As dangling bond (backed by one Al, one Ga and one In) with added O near the interface of Al2O3 on As-terminated In0.5Ga0.5As(001), 0.8 Å into the In0.5Ga0.5As from interface 2, the lower As-terminated (001) face of In0.5Ga0.5As against Al2O3 by HISS (remark: one site in one model; a lower structure may be missing; the passivant also bonds to other atoms; the same calculation in HSE06 missed its lab check) => transition level above valence band of In0.5Ga0.5As (+1/-1) 0.56 eV